Crystal  Space group  Case  Method  Result
WGeSi  Cmcm  -1% biaxial strain in the (010) plane  r²SCAN  strain energy 4.546 meV per atom; average in-plane stress (σxx + σyy)/2 (tensile > 0) -5.008 GPa
L1₂-ordered Pt₃Ag  -  -3% [001] uniaxial strain  PET-OMat-S (machine-learned potential)  strain energy 3.950 meV per atom; stress along the uniaxial loading direction (positive for tension) -2.549 GPa